Task: estimate the LAK on r2SCAN geometries result for an O atom (bonded to 3 In and 1 Zn; 3.64 Å from the defect) at an O vacancy holding one H (charge +1; as H on metal; the missing O was bonded to 3 In and 1 Zn; nearest metals In at 1.8 Å, In at 2.5 Å, In at 2.8 Å, In at 2.9 Å and Zn at 3.0 Å) in amorphous InGaZnO4 of low density (5.53 g/cm³) (remark: such values missed their lab check; a learned potential made the glass).
Answer: quadrupole coupling C_Q of ¹⁷O 2.34 MHz

Q: What does r2SCAN+rVV10 give for the reaction C-H* + RuO4 → C-(RuO4·H)* at a full inhibitor layer of butanoic acid (bound by nPrCOOH + OH* → C4H7O2* + H2O; 0.7 per nm²) on SiOCH, modeled as methylated amorphous SiO2 with 2.8 Si-CH3 and 1.4 OH per nm² (1.45 nm² supercell) (remark: not checked against measurements; one patch of a glass that a learned potential made; the slab may have a lower form)?
A: The transition-state energy (relative to the separated reactants) is 0.81 eV, the activation barrier (from the adsorbed state) is 1.28 eV, the shift of the transition-state energy by the inhibitor (inhibited less uninhibited surface, each at its best site) is 0.03 eV and the reaction energy (from the separated reactants to the adsorbed products) is -0.92 eV.